When SiO* on Mo(111) is calculated with detailed balance with unit sticking on rev-vdW-DF2 (remark: this method missed its lab check on binding energies), the log10 of the rate constant for desorption in s⁻¹ at 200 °C is -26.8, the log10 of the rate constant for desorption in s⁻¹ at 300 °C is -19.3 and the log10 of the rate constant for desorption in s⁻¹ at 400 °C is -14.1.